| compound | space group | case | theory | remark | result |
|---|---|---|---|---|---|
| bixbyite In2O3 | Ia-3 | Rh on In's site, charge +1, spin 1/2, on the In site with 6 O at a mean 2.18 Å, about Ci symmetry, nucleus: In with 6 O at 2.11 to 2.29 Å, 3.34 Å from the atom with the most spin, mean of 2 alike | r2SCAN on HSE06 geometries | the sign means little, as η is near 1 | e²Qq/h of ¹¹⁵In -144 MHz |
| Si3H8* dissociation to SiH3SiHSiH3* + H* on the Ru/Si termination of CsCl-type RuSi(110), Si-precovered at 14.4 nm⁻² | - | 0.97 nm² cell | r2SCAN+rVV10//rev-vdW-DF2 | the same calculation in rev-vdW-DF2 missed its lab check on clean surfaces' barriers; the surface itself rearranges; the clean surface was searched harder than the layer; it binds differently on the clean surface | ΔΔE_TS (covered − clean, each vs. gas phase) 3.71 eV |
| reaction PtO(Cp)* → PtO* + (Cp)* on Pt(111) | - | - | rev-vdW-DF2 | - | length of the breaking Pt-C bond in the transition state 2.61 Å; rigid-slab imaginary frequency at the first-order saddle point, given as a positive number 123 cm⁻¹; total net Bader charge of the adsorbed species in the TS geometry -0.21 e; ΔZPE‡ (forward) -0.03 eV |
| alpha-quartz SiO2 | P3221 | P on Si's site next to Zr on Si's site, charge 0, spin 1/2, about C1 symmetry, nucleus: O with 1 P at 1.60 Å and 1 Si at 1.63 Å, 1.6 Å from the atom with the most spin | r2SCAN on HSE06 geometries | this charge is never the stable one; in a test radical the isotropic part was over 25% off the all-electron value | ¹⁷O hyperfine coupling (Axx + Ayy + Azz)/3 -43.5 MHz; electron–nuclear dipolar coupling constant T for ¹⁷O (A∥ = A_iso + 2T) -5.44 MHz |
| bare TiN(100) | - | band of the antisymmetric Ti-N stretch of N bonded to Mo and five Ti (the lower in wavenumber of 2 such; one mode per cell) at the reacting site after the step MoO2Cl2 → MoO2Cl* + Cl*, 1.2 nm² cell | r2SCAN+rVV10 | such values missed their lab check in r2SCAN+rVV10; the product may have lower forms | harm. freq. 526 cm⁻¹ |
| tetragonal SrTiO3 | I4/mcm | Os_Ti, charge +1, spin 3/2, about C1 symmetry, nucleus: O with 2 Ti at 1.87 to 2.04 Å and 2 Sr at 2.69 to 2.70 Å, 4.3 Å from the atom with the most spin | r2SCAN on HSE06 geometries | some of the distortion may be the host's own | e²qQ/h for ¹⁷O -0.78 MHz; spin-up minus spin-down electron count in the atom's Voronoi cell 0.008 electrons |
| wurtzite GaN with Fe on 16.7% of the cation sites | - | stress-free, one quasi-random Ga40Fe8N48 cell, single domain | HSE06 | not checked against measurements; an electronic state is unsure | piezoelectric constant e33 0.76 C/m²; piezoelectric constant e31 -0.39 C/m²; piezoelectric constant e15 -0.24 C/m²; effective piezoelectric stress coefficient e31,f of a clamped film -0.61 C/m² |
| (Nb, N) co-substituted perovskite SrZrO3 (1 Nb on Zr sites and 1 N on O sites per 8 formula units) | - | lowest arrangement found, stress-free, space group P1, pseudocubic axes a ≤ b ≤ c | r2SCAN+rVV10 | not checked against measurements; includes local shifts around the defects | site-averaged Zr polar displacement δa 0.003 Å; average polar displacement of Zr along b 0.001 Å; mean Zr polar displacement along the c axis 0.018 Å |